DFT results

- amorphous InGaZnO4 (cooled at 270 K/ps), O atom (bonded to 2 In and 2 Zn; 3.24 Å from the defect) at interstitial H (charge -1; as H on metal; nearest metals Ga at 1.5 Å, Zn at 2.5 Å, In at 2.6 Å, Zn at 2.9 Å and In at 3.3 Å): LAK on r²SCAN geometries (remark: such values missed their lab check; a learned potential made the glass; usually not the lowest form at this charge; the sign means little, as η is near 1) ¹⁷O quadrupolar coupling constant C_Q -1.93 MHz